Calculated properties

| Crystal | Space group | Case | Functional | Calculated smallest direct gap [eV] |
|---|---|---|---|---|
| monoclinic AlCu₂ScO₄ | C2/m, monoclinic | +0.5% biaxial strain parallel to (001) | GGA-PBE | 2.060 |
| monoclinic SnGeS₂ | P2₁/m, monoclinic | with the lattice vectors of SnGeSe₂ | SCAN | 1.474 |